Calculated properties

Compound & Symmetry & Functional & ion-clamped dielectric constant \\
\hline
Ti2O3(C2O4) & C2/m & DFT (r2SCAN) & 4.30 \\